Calculations on an ultrathin sheet of HfNbS4 with MS2 yield a WF of 5.47 eV.
With GGA-PBEsol, we obtain for AlGaNSb (P-6m2, no. 187) (remark: doubtful: it includes the strain energy of another functional's geometry) a formation enthalpy of 0.77 eV/atom.
With rev-vdW-DF2, we obtain for As4Cl4P2Pb3 (P3m1, no. 156) (at p = 6 GPa) an atomic volume of 22.5 A^3/atom.
Calculations on HfTiC2 (P4/mmm) with GGA-PBE yield a c33 of 513.3 GPa, a c44 of 162.9 GPa, a direction-averaged Drude plasma frequency of 3.503 eV, an unscreened plasma energy in the basal plane of 3.460 eV, a c-axis unscreened plasma energy of 3.587 eV and an orientationally averaged ρλ figure of merit of 25.25 10⁻¹⁶ Ω m².